Calculated properties

## (010)-oriented orthorhombic Y7Pt2Se2 surface (space group Imm2, no. 44), 15.1 Å thick film
optB88-vdW results
work function: 3.75 eV